Simulation summary

[r²SCAN, from the Fermi surface] UGa3 [Pm-3m, cubic]: directionally averaged Drude plasma energy = 5.16 eV
[r²SCAN, from the Fermi surface] NbIr2B2 [P31, trigonal]: directionally averaged Drude plasma energy = 2.25 eV